Calculated properties

When P-6m2 MoP(10-10) on P42/mnm ZnSb2O6(100) is calculated with r2SCAN+rVV10, the shortest interatomic distance across the interface is 1.57 Å and the interfacial dipole is -0.877 eV.

We ran r2SCAN+rVV10 on α-Al(111)/trigonal BaMg2Sb2(0001), coincidence cell 3 and found that its shortest interatomic distance across the interface is 2.78 Å and its interfacial dipole is 0.498 eV.

When NaCl-type thorium monoselenide (100)/zircon-type hafnium silicate (110) is calculated with r2SCAN+rVV10, the shortest interatomic distance across the interface is 2.34 Å and the interfacial dipole is -1.16 eV.

We ran r2SCAN+rVV10 on cubic MgAu(100)/orthorhombic LaOS(111) and found that its shortest interatomic distance across the interface is 1.92 Å and its interfacial dipole is 1.27 eV.

When P63/mmc Co(0001) on R-3m SnSb2Te4(0001) is calculated with r2SCAN+rVV10, the shortest interatomic distance across the interface is 2.62 Å and the interfacial dipole is 0.718 eV.

When cubic titanium nitride (100)/β-ThCl4(001) is calculated with r2SCAN+rVV10, the shortest interatomic distance across the interface is 2.35 Å and the interfacial dipole is -1.08 eV.

We ran r2SCAN+rVV10 on face-centered cubic rhodium(111)/cubic rubidium hexachlorotellurate (111) and found that its shortest interatomic distance across the interface is 2.37 Å and its interfacial dipole is -0.0667 eV.

We ran r2SCAN+rVV10 on α-Co2Si(100)/monoclinic PbTi3O7(100), coincidence cell 3 and found that its shortest interatomic distance across the interface is 1.83 Å and its interfacial dipole is 1.01 eV.